1. Mo((CH3)3CN)2(CH3NCH2)(N(CH3)2) adsorbed on Mo(110) precovered with 4.6 CN per nm², 1.75 nm² cell: RPBE//rev-vdW-DF2 (remark: the same calculation in rev-vdW-DF2 missed its lab check on clean surfaces; the layer rearranges into a higher form than its reference, and a lower one may exist) E_f (vs. Mo(s), CH4(g), NH3(g), H2(g)) 15.16 eV, ΔE_ads relative to the clean surface (positive = weaker adsorption) 3.14 eV